At the r²SCAN with HSE06 band edges level, interstitial H in Cd2B2O5 (P-1) shows a (+/-) defect level above the top of the valence band of 3.78 eV and a (+/-) defect level below the bottom of the conduction band of 0.58 eV.

At the r²SCAN with HSE06 band edges level, a N_O center in Cd5OS4 (#119) shows an unpaired-electron count n_unp at a net charge of 0 of 1 and an unpaired-electron count n_unp at a net charge of -1 of 0.00.

At the HSE06 hybrid DFT level, F on O's site in PdSe2O5 (C2/c) (site 8f at 0.13 0.23 0.13) shows a (+/0) defect level above the top of the valence band of 1.75 eV, a (+/0) defect level below the bottom of the conduction band of 1.10 eV, a (0/-) defect level above the top of the valence band of 2.24 eV and a (0/-) defect level below the bottom of the conduction band of 0.62 eV.

At the HSE06 hybrid DFT level, a v_O center in LuBiO3 (#62) (Wyckoff 8d, x = 0.18, y = 0.56, z = 0.67) (remark: further charges may be stable) shows a (2+/0) defect level above the top of the valence band of 2.10 eV and a (2+/0) defect level below the bottom of the conduction band of 1.86 eV.

At the r2SCAN meta-GGA level, the (100) surface of MgO2 (Pa-3) (ending in O over Mg, from the bulk band edges) shows an ionisation energy of 6.15 eV.

At the r2SCAN meta-GGA level, the interchange of one Ta atom and one W atom in TaW3 (#63) (charge: 0) shows a formation energy of a close antisite pair of 0.00 eV.

At the r²SCAN+U level, a neutral v_O center in Ni2GaO4 (#227) (oxygen-rich environment) shows a formation energy of 2.49 eV.

At the HSE06 hybrid DFT level, a W_i center in rhombohedral yttrium oxyfluoride (remark: further charges may be stable) shows a full width at half maximum of the emission band at 300 K for electron capture at charge +3 of 0.61 eV.

According to r²SCAN+rVV10 with HSE06 band edges, a La_Cu center in La3CuGeSe7 (#173) (remark: further charges may be stable) has a (2+/0) defect level above the top of the valence band of 1.88 eV and a (2+/0) defect level below the bottom of the conduction band of 0.27 eV.

At the r2SCAN meta-GGA level, the (112) face of Mg8Ir2Au (#12) (Mg-terminated, with Mg6Ir2Au beneath) shows a surface formation energy of 1.05 J/m2.

At the r2SCAN meta-GGA level, the (100) face of ordered ZnSe0.5S0.5 (#115) (ZnSe-terminated, with ZnS beneath and, on the other side, ZnS-terminated, with ZnSe beneath) shows an averaged surface energy E_surf of 0.47 J/m2 and a mean tensile surface stress τ (in-plane average) of 0.3 N/m.

At the r²SCAN+rVV10 level, the interchange of one As atom and one B atom in Rb3BAs2 (#15) (charge: 0) shows a formation energy of a close antisite pair of 2.82 eV.

According to r²SCAN+U, the (001) face of CsMnF4 (#85) (terminated by half a plane of Cs, with Cs beneath) has an on-site magnetic moment μ of the outermost Mn atoms of 3.29 μ_B.

At the r2SCAN meta-GGA level, a neutral v_Ce center in CeHf3O8 (#2) (cerium-rich environment) shows a formation energy of 14.52 eV.

According to HSE06 hybrid DFT, the (101) face of BaPr2ZnO5 (#140) (terminated by half a plane of O, with Pr beneath, from the bulk band edges) (remark: 4f levels left out) has an ionisation energy of 6.03 eV.

At the r2SCAN meta-GGA level, the (v_O–v_O) defect complex in IGZO (#10) (ordered alloy structure) (remark: v_O–v_O(+4) may not be converged) shows a binding energy of the complex for v_O^{••} + v_O^{••} ⇌ (v_O–v_O)^{••••} (positive means attraction) of -0.55 eV.